Simulation summary

According to SevenNet-l3i5 (machine-learned potential), Zn2SSe (space group P-4m2) (-1.5% uniaxial strain along [100], other dimensions held) (remark: without LO-TO splitting) has a highest zone-center phonon of 273 cm⁻¹.

At the PW91 level, PtCoFe6 (space group P4/mmm) shows a magnetic moment of 2.25 μB per atom.

According to rev-vdW-DF2, GaAlAsSb (space group Pmm2) (remark: doubtful: the gap is so narrow that the bands may be crossed or inverted) has a calculated smallest direct gap of 0.194 eV.

According to DFT-PBE, Zn5MgS6 (space group Cm) (uniaxial strain ∥ [001]: +3%) has a longest distance from S to its first shell of neighbours of 2.471 Å and a mean transverse strain of -0.961 %.

According to DFT-PBEsol, SnCo3PtS2 (space group R-3m) has a calculated band gap of 0.00 eV.

At the rev-vdW-DF2 level, Hf2W2SeSTe6 (space group Pm) (in the W2Mo2SeSTe6 lattice) shows a density of states within about 0.4 eV of the Fermi level of 0.448 states/eV per atom.

According to DFT (LDA), BiSbSe3 (space group R3m) has a formation energy of -0.28 eV per atom.

According to DFT-PBE, Ga3AlAsSb3 (space group P3m1) (+1% biaxial strain in the (10-10) plane) has a lattice constant c of 14.34 Å, a density of 4.854 g/cm³, a mean distance to the nearest neighbour of 2.622 Å, a shortest distance from Sb to its first shell of neighbours of 2.666 Å, a longest distance from Sb to its first shell of neighbours of 2.727 Å and a strain normal to the (10-10) plane of -0.564 %.